Calculated properties

Crystal; Case; Method; Remark; ¹⁷O quadrupolar coupling constant C_Q [MHz]; EFG tensor asymmetry
InGaZnO₄ (amorphous, low density, 4.75 g/cm³); O atom (bonded to 2 In and 1 Ga at 1.82 to 2.15 Å), defect-free, melt-quenched sample 2; r2SCAN; "such values missed their lab check; a learned potential made the glass"; 4.86; 0.33